First-principles data

1. triclinic InV2O6 (space group P-1): r2SCAN+U and HSE06 highest polar longitudinal frequency 940 cm-1
2. trigonal WMo2Te4Se2 (space group P3m1): r2SCAN and r2SCAN+rVV10 highest polar longitudinal frequency 296 cm-1
3. Ca4Al2Si2O11 (space group C2): r2SCAN highest polar longitudinal frequency 1142 cm-1
4. Mg2C (space group Fm-3m): r2SCAN highest polar longitudinal frequency 580 cm-1
5. monoclinic ZrSe2S (space group P2_1/m): r2SCAN and r2SCAN+rVV10 highest polar longitudinal frequency 356 cm-1
6. perovskite YRuO3: PBEsol+U highest polar longitudinal frequency 676 cm-1
7. triclinic Mg(AsF6)2 (space group P-1): r2SCAN and r2SCAN+rVV10 highest polar longitudinal frequency 794 cm-1
8. monoclinic MnP2O6 (space group C2/c): r2SCAN+U and HSE06 highest polar longitudinal frequency 1336 cm-1
9. C14H10MnN6Ni (space group C2/m): r2SCAN+rVV10 and HSE06 (remark: has imaginary modes) highest polar longitudinal frequency 3194 cm-1
10. tetragonal Ba2ZnTe2F2 (space group P-4m2): r2SCAN and r2SCAN+rVV10 highest polar longitudinal frequency 331 cm-1
11. ZnAl2O4 spinel (space group Fd-3m): r2SCAN highest polar longitudinal frequency 830 cm-1
12. tetragonal Rb5Fe3O6 (space group I-42d): r2SCAN+U and HSE06 highest polar longitudinal frequency 722 cm-1